Simulation summary

## NbSi2 [P6_222], Cd_Nb
DFT-r2SCAN results
Bader charge on Cd: 0.26 e
Cd magnetic moment: 0 Bohr magnetons
Ω_rel: 6.2 Å3
nearest Cd–Si separation: 2.70 Å
nearest Cd–Nb separation: 3.24 Å

## ZrB2 [P6/mmm], Cd diffusion via vacancies, on the Zr sublattice, in a pair with one Zr vacancy
DFT-r2SCAN results
Bader charge on Cd in the most stable configuration: 0.71 e
μ(Cd) in the lowest-energy state: 0 Bohr magnetons
relaxation volume in the lowest-energy state: -1.5 Å3
minimum Cd-B distance in the ground state: 2.47 Å
minimum Cd-Zr distance in the ground state: 3.03 Å